{"compound": "Hf2O6Ti", "space_group": "P42/mnm, #136", "system": "(001) surface, 18.7 Å thick", "method": "DFT-HSE06", "⟨dNN⟩ [Å]": 1.949, "distance between the top and bottom atomic planes of the slab [Å]": 17.18, "minimum distance between any two atoms [Å]": 1.840}
{"compound": "CuGe2La", "space_group": "Cmcm, #63", "system": "(001) surface, 8.4 Å thick", "method": "DFT-r2SCAN", "⟨dNN⟩ [Å]": 2.607, "distance between the top and bottom atomic planes of the slab [Å]": 6.460, "minimum distance between any two atoms [Å]": 2.403}
{"compound": "N2TaZr3", "space_group": "Cmcm, #63", "method": "DFT-PBEsol", "lowest zone-center optical phonon frequency (negative if imaginary) [cm^-1]": -33.41}
{"compound": "Br2Cl4MnTl2", "space_group": "I4/mmm, #139", "method": "PBEsol+DMFT", "largest persistent d-electron local moment in the paramagnet [μB]": 3.210, "maximum equal-time d-shell moment [μB]": 3.423}